Simulation summary

According to HSE06, F_i-H_i in alpha-quartz SiO2 (charge -1, spin 1/2, about C1 symmetry, nucleus: O with 2 Si at 1.60 to 1.70 Å, 2.29 Å from the atom with the most spin) (remark: this charge is never the stable one) has a net p spin on the atom (in its PAW sphere) of 0.038 electrons. According to HSE06, Mn_Hf in baddeleyite-type HfO2 (charge +1, spin 2, about C1 symmetry, nucleus: O with 3 Hf at 2.14 to 2.19 Å, 2.87 Å from the atom with the most spin) (remark: the ground state is unsure) has a net p spin on the atom (in its PAW sphere) of 0.627 electrons.